1. substrate-free HfO2 film 8 cation layers thick, cut parallel to the (001) plane of the tetragonal P42/nmc crystal, bare slab, lateral cell dimensions optimized, areas based on the original cut, indices in the 3.6 × 3.6 × 5.2 Å basis: r2SCAN on r2SCAN+rVV10 geometries (remark: not checked against measurements) bulk energy of the parent phase with respect to monoclinic P21/c bulk 147.5 meV per cation
2. TiN(100) (clean surface), reaction MeSH → SMe* + H* (by S-H scission, on the surface's metal atoms; MeSH = methanethiol), slab cell with a surface area of 1.16 nm²: r2SCAN+rVV10 (remark: a structure isn't fully relaxed) qB(reacting S, TS) from Bader charge analysis -0.30 e, qB(reacting H, TS) from Bader charge analysis -0.21 e
3. amorphous InGaZnO_x (In/Ga/Zn molar ratio 4/1/1), Ga atom (neighbours O at 1.87, 1.90, 1.92 and 2.01 Å; H at 1.78 Å; nearest metal Ga at 3.13 Å; 1.78 Å from the defect) at an O vacancy holding one H (charge -1; as H on metal; the missing O was bonded to 1 In and 2 Ga; nearest metals Zn at 1.7 Å, In at 1.8 Å, In at 2.3 Å, In at 2.4 Å and Ga at 3.5 Å): HSE06 on r2SCAN geometries (remark: such values missed their lab check; a learned potential made the glass; metals trap two of the electrons, and in HSE06 such forms are almost never as stable as charge +1) ⁷¹Ga quadrupole coupling C_Q (eQV_zz/h) 9.5 MHz, η (EFG) 0.46
4. gas-phase reaction WOF4 + N2H4 → WO(NH2NH)F3 + HF: ωB97X-D3(BJ) ΔS_rxn at 298 K and 1 bar -17.3 J/(mol K), change in zero-point energy on reaction -8.1 kJ mol⁻¹
5. non-crystalline Si3N4 with 4.3 surface NH2 and 4.3 surface NH per square nanometer, reaction aniline → NHPh* + H* (by N-H scission, opening one of the surface's Si-N bonds), 1.16 nm² supercell, gas pressure 10 Pa: transition-state theory on optB88-vdW//r2SCAN+rVV10 (remark: r2SCAN+rVV10 missed its lab check on sticking probabilities; its edge-sharing tetrahedra may be unusually reactive; one patch of a glass that a learned potential made; the adsorbed and transition states count from slightly different forms of the surface; the product can fall back, so it assumes a further step that takes 1 s; the slab has a lower form) lg(r_net / s⁻¹) per site, competing pathways excluded, T = 150 °C -8.1, lg(r_net / s⁻¹) per site, competing pathways excluded, T = 250 °C -7.1, lg(r_net / s⁻¹) per site, competing pathways excluded, T = 350 °C -7.9, lg(r_net / s⁻¹) per site, competing pathways excluded, T = 450 °C -8.7
6. gas-phase dissociation MnCp(OH)⁻ → MnCp⁻ + OH: ωB97M-V//ωB97X-D3(BJ) (remark: not checked against measurements) energy of dissociation at 0 K 3.88 eV
7. zinc-blende SiC, V_Si center, global-minimum configuration found for each charge state: DD-r2SCAN (remark: the spin is unsure; not checked against measurements) lowest eigenvalue of the elastic dipole tensor in charge state 0 (positive for lattice expansion) 3.8 eV, median of the three elastic dipole tensor eigenvalues for the defect with charge 0 (positive when the crystal tends to expand) 6.1 eV, largest eigenvalue of the defect force-dipole tensor at charge 0 (positive when the defect expands the lattice) 6.1 eV
8. gaseous TiOI, name: iodooxotitanium: ωB97M-V//ωB97X-D3(BJ) (remark: not checked against measurements; not a one-electron transition, so may not be a spectrum's first strong band; probably a little low, as the bonds to iodine come out too short) electron affinity at the fixed neutral geometry 1.38 eV
9. lanthanum and tantalum co-doped Hf0.5Zr0.5O2, monoclinic P21/c polymorph, 3.12% and 3.12% of cation sites respectively, no applied stress, one SQS realization with cell contents Hf15Zr15LaTaO64: DFT-LDA (remark: not checked against measurements) energy referenced to the polar Pca21 structure -35.0 meV per formula unit
10. gas-phase dissociative ionization e⁻ + AlMeCl → AlCl⁺ + CH3 + 2 e⁻: PBE0-D3(BJ)//ωB97X-D3(BJ) (remark: not checked against measurements) thermochemical onset at 0 K 10.70 eV
11. the gas-phase ion-pair formation e⁻ + GaMe2Cl → GaMe2⁺ + Cl⁻ + e⁻: ωB97M-V//ωB97X-D3(BJ) (remark: not checked against measurements) thermochemical onset at 0 K 7.02 eV
12. third intermediate in the aqueous cleavage of the Sn-O bond of Sn(OH)3-OSi(OH)3 (a cluster model of a silicate of Sn) by HF2⁻, 3 further explicit waters, etchant at 1 mol/L, a path on which the metal first binds the new group; at this point: with the bond whole and a new group other than water on the metal: B3LYP-D4/C-PCM Sn-O bond distance (bond to the leaving group) 2.263 Å